DFT results

FeB (P-6m2)
functional: PBEsol+DMFT
largest lasting moment of a d shell in the paramagnet: 0.184 μB
largest instantaneous moment of a d shell: 1.638 μB
mass enhancement of the quasiparticles: 1.393